r²SCAN+U+rVV10 predicts that Mg2Mo3O8 (P63mc) has an E_form of -2.30 eV per atom.

PBE0 predicts that tetragonal GaAgS2 has a computed VBM–CBM gap of 2.90 eV. Experimentally, it has a band gap of 2.64 eV (300 K, direct, absorption).

r²SCAN+U ΔSCF, scaled to measurement predicts that AlLaSr2O5 (Ima2) has an estimated energy of the first Ce³⁺ 4f–5d absorption band of 2.83 eV.

r2SCAN gives GaRh2Ni5 (P4/mmm) a density ρ of 9.94 g/cm3, a signed distance to the hull of all other phases (positive above) of 78 meV/atom, a cohesive energy of 4.75 eV per atom and a density of states at the Fermi level of 0.95 per eV per atom.